Simulation summary

Formula & System & Method & Remark & Result \\
\hline
bare β-Ga2O3(010) & surface Ga atom (bonded to 3 O, and to N of the adsorbate; 0.2 Å below the adsorbate-free surface's top heavy atom; one of 3 alike) beside intact adsorbed Hf(NMe2)4, coverage 0.73 per nm² & PBEsol ΔSCF on r2SCAN+rVV10 geometries & its lab check passed, but had no case like this; the surface is metastable, as it has a lower form; partly dissociated, with a bond stretched by over 18%; a bond of the surface opens & Ga 2p3/2 binding energy shift relative to the substrate peak -0.15 eV \\
Ge(100)-(2×1), with one H on each dimer atom & Ga atom (in C2H6Ga; bonded to 2 C, and to Ge of the surface) of the adsorbed product of the step Ge-H* + GaMe3 → Ge-GaMe2* + CH4, coverage 0.78 per nm² & r2SCAN ΔSCF on r2SCAN+rVV10 geometries & not checked against measurements; the product may have lower forms & XPS shift ΔE_B of Ga 2p3/2 relative to Ga with 3 C neighbours in trimethylgallium vapour -1.40 eV; initial-state component of the Ga 2p3/2 core-level shift (CLS) with respect to Ga bonded to 3 C in the free GaMe3 molecule 0.97 eV; final-state effect on the Ga 2p3/2 core-level binding-energy shift relative to Ga bonded to 3 C in gas-phase Ga(CH3)3 -2.37 eV \\
clean GaN(10-10) surface & surface Ga atom (bonded to 3 N, and to O of the adsorbate; level with the adsorbate-free surface's top heavy atom; Ga-N 1.91 to 1.94 Å, Ga-adsorbate O 2.08 Å) beside intact adsorbed CO2, coverage 1.01 per nm² & PBEsol ΔSCF on r2SCAN+rVV10 geometries & its lab check passed, but had no case like this & Ga 2p3/2 binding energy shift relative to the substrate peak 1.00 eV \\
clean GaAs(110) surface & surface Ga atom (bonded to 3 As, and to S of the adsorbate; 0.2 Å below the adsorbate-free surface's top heavy atom) beside the adsorbed product of the step H2S → SH* + H* (H2S dissociates at a bond to H), coverage 0.74 per nm² & PBEsol ΔSCF on r2SCAN+rVV10 geometries & its lab check passed, but had no case like this; the product may have lower forms & Ga 2p3/2 binding energy shift relative to the substrate peak -0.05 eV \\
clean In0.5Ga0.5As(110) surface & surface Ga atom (bonded to 3 As, and to O of the adsorbate; 0.5 Å below the adsorbate-free surface's top heavy atom) beside intact adsorbed hexafluoroacetylacetone (enol), coverage 0.69 per nm² & r2SCAN ΔSCF on r2SCAN+rVV10 geometries & its lab check passed, but had no case like this; the alloy is an ordered stand-in & Ga 2p3/2 binding energy shift relative to the substrate peak -0.21 eV; initial-state contribution to the substrate-referenced gallium 2p3/2 binding-energy shift -0.54 eV; final-state contribution to the Ga 2p3/2 core-level shift relative to the substrate peak 0.33 eV \\
hydroxylated rutile SnO2(110) (OH_t 4.7 nm⁻², OH_br 4.7 nm⁻²) & Ga atom (in CH3Ga; bonded to C, and to 4 O of the surface) of the adsorbed product of the step O-H* + O-GaMe2* → (O)2GaMe* + CH4 (earlier: GaMe3 binds at O-H and loses Me as CH4), coverage 0.78 per nm² & r2SCAN ΔSCF on r2SCAN+rVV10 geometries & not checked against measurements; the product may have lower forms & XPS shift ΔE_B of Ga 2p3/2 relative to Ga with 3 C neighbours in trimethylgallium vapour -0.04 eV; initial-state component of the Ga 2p3/2 core-level shift (CLS) with respect to Ga bonded to 3 C in the free GaMe3 molecule 0.84 eV; final-state effect on the Ga 2p3/2 core-level binding-energy shift relative to Ga bonded to 3 C in gas-phase Ga(CH3)3 -0.88 eV \\
bare (111)-oriented rhodium surface & Ga atom (in a molecule with no bond to the surface; bonded to 3 C) of intact adsorbed GaEt3, coverage 1.01 per nm² & r2SCAN ΔSCF on r2SCAN+rVV10 geometries & not checked against measurements; at best metastable, as a reacted form is lower; a charge-transfer final state, so the main line may lie higher & ΔBE(Ga 2p3/2) + Φ(adsorbate-free surface), relative to Ga coordinated to 3 C in gaseous GaEt3 -0.51 eV; final-state (screening) part of the Ga 2p3/2 shift (relative to Ga bonded to 3 C in gaseous GaEt3, after adding the adsorbate-free surface's work function) -2.17 eV \\
hydroxylated α-Al2O3(0001) surface with 15.3 bridging OH groups per nm² & Ga atom (in C2H6Ga; bonded to 2 C, and to 2 O of the surface) of the adsorbed product of the step O-H* + GaMe3 → O-GaMe2* + CH4, coverage 0.73 per nm² & PBEsol ΔSCF on r2SCAN+rVV10 geometries & not checked against measurements; the product may have lower forms & XPS shift ΔE_B of Ga 2p3/2 relative to Ga with 3 C neighbours in trimethylgallium vapour -2.25 eV \\